| compound | space group | system | method | remark | result |
|---|---|---|---|---|---|
| cubic Ag₇Cu | Fm3̄m | - | MACE-MPA-0 (machine-learned potential) | - | lowest q = 0 optical phonon frequency ν_opt (minus sign if imaginary) 49.43 cm⁻¹ |
| hexagonal SrCu₂Al₃ | P6/mmm | lattice fixed to that of SrAg₂Al₃ | DFT-r2SCAN | - | phonon-limited basal-plane resistivity at 300 K 17.22 uOhm cm; c-axis ρe-ph at 300 K 13.14 uOhm cm; electron-phonon coupling strength λ 0.378; electron mean free path at 300 K 10.47 nm |
| trigonal BaAl₂C₂ | P3̄m1 | lattice fixed to that of SrAl₂C₂ | DFT-HSE06 | doubtful | theoretical smallest valence-to-conduction band gap at the same k-point 0.924 eV |
| Ti2RuSi2 | P4/mbm | - | TPSS | - | mean density of states in a window of roughly ±0.2 eV centred on EF 0.595 states/eV per atom |
| tetragonal Na₂AlGaS₄ | I4̄ | - | DFT-r2SCAN | - | static dielectric constant κ 7.6 |
| C14 Be₂V | P6₃/mmc | - | DFT (LDA) | - | mean density of states in a window of roughly ±0.4 eV centred on EF 0.787 states/eV per atom |
| Mg5HgS2Se2Te2 | P1 | - | PET-OMAD-S (machine-learned potential) | - | lowest q = 0 optical phonon frequency ν_opt (minus sign if imaginary) 32.78 cm⁻¹ |
| trigonal HgGaI | P3m1 | - | vdW-DF-cx | - | mean density of states in a window of roughly ±0.2 eV centred on EF 0.028 states/eV per atom |
| trigonal Pb₃Zr₂HfO₉ | P3m1 | - | DFT-r2SCAN | - | enthalpy of formation -2.73 eV/atom |
| tetragonal Mg₃Si₂ | P4/mbm | - | DFT-HSE06 | - | lowest q = 0 optical phonon frequency ν_opt (minus sign if imaginary) 139.7 cm⁻¹ |
| MgZrN2 | R-3m | at 5 GPa | DFT-HSE06 | - | theoretical band gap 1.97 eV |
| trigonal SnSi₂Ge₃ | P3m1 | (0001)-plane biaxial strain: -1% | DFT-PBEsol | - | cell volume per atom 23.2 Å^3/atom |